Formula; Case; Method; E_mix (reference: TiSn2S6 and TiZr2S6 sheets of the same type) [meV per atom]
titanium zirconium tin sulfide (TiZrSnS6); two-dimensional crystal; PBEsol; 9.797